{"compound": "NbMo", "space_group": "Cmmm", "system": "+2.25% shear strain between [010] and [100]", "method": "DFT-PBE", "DOS within ~0.2 eV of EF [states/eV per atom]": 0.641, "avg. Fermi velocity vF [10⁵ m/s]": 7.458, "strain energy [meV atom⁻¹]": 1.391, "shear stress [GPa]": 1.150}
{"compound": "MgBiSbSe4", "space_group": "C2/m", "method": "DFT-PBEsol", "remark": "doubtful: the differences between the cells may be largely numerical noise or rounding", "electron effective mass [m0]": 0.27}
{"compound": "Nb4Pd3P8", "space_group": "P-4m2", "method": "PET-OMat-S (machine-learned potential)", "heat of formation [eV per atom]": -0.52}
{"compound": "cubic perovskite BaTiO₃", "method": "RPBE", "electron effective mass [m0]": 0.57, "measured": "BaTiO3 (P4mm): electron mass = 6.5 m_e (n-type)"}
{"compound": "Y₃Mn₈C₆", "space_group": "Fmmm", "method": "DFT-PBE", "heat of formation [eV per atom]": -0.17}
{"compound": "InGaAl₂Se₆", "space_group": "R3", "method": "DFT-PBEsol", "remark": "doubtful: the gap is so narrow that the bands may be inverted", "electron effective mass [m0]": 0.05}
{"compound": "Sc3LuN", "space_group": "Pm-3m", "method": "DFT-r2SCAN", "DOS within ~0.2 eV of EF [states/eV per atom]": 1.620}
{"compound": "BaSrBi6", "space_group": "P4/mmm", "system": "-3% uniaxial strain along [100]", "method": "DFT-PBEsol", "DOS within ~0.2 eV of EF [states/eV per atom]": 0.531, "uniaxial stress (tension positive) [GPa]": -0.767}
{"compound": "MgZnCu", "space_group": "Imma", "method": "DFT (LDA)", "DOS within ~0.2 eV of EF [states/eV per atom]": 0.229}
{"compound": "MgZn₆O₇", "space_group": "Cm", "system": "+1.5% biaxial strain in the (001) plane, other dimensions held", "method": "RPBE", "electron effective mass [m0]": 0.19}
{"compound": "GaAlPAs", "space_group": "P3m1", "system": "-1% biaxial strain in the (0001) plane", "method": "HSE06@PBE", "calculated energy gap [eV]": 1.77}
{"compound": "InGaAl₃P₅", "space_group": "Imm2", "system": "-1.2% biaxial strain in the (010) plane", "method": "DFT-PBEsol", "calculated energy gap [eV]": 1.19}
{"compound": "AgFeC2O6", "space_group": "R-3", "system": "-3% uniaxial strain along [0001], other dimensions held", "method": "revPBE", "remark": "not the ground state", "calculated energy gap [eV]": 0.32}
{"compound": "ScGaN₂", "space_group": "R3̄m", "method": "DFT-r2SCAN", "lowest zone-centre optic mode frequency (negative when imaginary) [1/cm]": 138.2, "mean high-frequency relative permittivity": 8.047, "static refractive index n(0) averaged over directions": 2.837, "birefringence Δn (ne − no)": -0.060}
{"compound": "ZrSn2S6", "space_group": "P-3m1", "method": "DFT (LDA)", "electron effective mass [m0]": 0.58}
{"compound": "Eu2ZnAl3", "space_group": "R-3m", "method": "DFT (LDA)", "net spin moment [μB per atom]": 2.31}